Within PBEsol ΔSCF on r²SCAN+rVV10 geometries, a surface Si atom (bonded to 3 N, and to Br of the adsorbate; 0.2 Å above the adsorbate-free surface's top heavy atom) beside intact adsorbed HBr on beta-Si3N4 (10-10) (clean surface) (surface coverage 0.76 nm⁻²) (remark: its lab check passed, but had no case like this; at best metastable, as a reacted form is lower) is found to have a Si 2p3/2 core ionization energy (relative to the vacuum level of the surface with no adsorbate, calibrated using one experimental peak) of 108.12 eV and a Si 2p3/2 core-level shift with respect to the substrate line of 0.85 eV.
Within HSE06 ΔSCF on r²SCAN+rVV10 geometries, a surface Si atom (bonded to 2 Si, and to 2 O of the adsorbate; 0.4 Å above the adsorbate-free surface's top heavy atom) beside reacted acetylacetone (enol) (split into C5H7O2 (on Si) and H (on Si)) on (2×2) adatom and rest-atom reconstruction of bare Si(111) (surface coverage 0.65 nm⁻²) (remark: the real surface's full reconstruction is left out; other products may be lower) is found to have a Si 2p3/2 core ionization energy (relative to the vacuum level of the surface with no adsorbate, calibrated using one experimental peak) of 106.32 eV and a Si 2p3/2 core-level shift with respect to the substrate line of 2.22 eV.
Within RPBE ΔSCF on r²SCAN+rVV10 geometries, a surface Si atom (bonded to Si and 4 Ti, and to Mo of the adsorbate; 0.1 Å below the adsorbate-free surface's top heavy atom) beside intact adsorbed MoOCl4 on pristine (001) facet of C54-type TiSi2 (surface coverage 0.64 nm⁻²) (remark: its lab check passed, but had no case like this; the thin slab distorts; the surface is metastable, as it has a lower form; partly dissociated, with a bond stretched by over 18%; at best metastable, as a reacted form is lower) is found to have a Si 2p3/2 BE (vs. EF, one-point calibration to experiment) of 99.24 eV and a Si 2p3/2 core-level shift with respect to the substrate line of 0.16 eV.
Within PBEsol ΔSCF on r²SCAN+rVV10 geometries, a surface Si atom (bonded to 4 Ni and Si, and to Cl of the adsorbate; level with the adsorbate-free surface's top heavy atom) beside intact adsorbed GeCl4 on bare NiSi(010), in the setting Pnma, whose b is the shortest axis (coverage 0.89 per nm²) (remark: its lab check passed, but had no case like this; the thin slab distorts; the surface is metastable, as it has a lower form; partly dissociated, with a bond stretched by over 18%; at best metastable, as a reacted form is lower) is found to have a Si 2p3/2 BE (vs. EF, one-point calibration to experiment) of 100.14 eV and a Si 2p3/2 core-level shift with respect to the substrate line of 0.37 eV.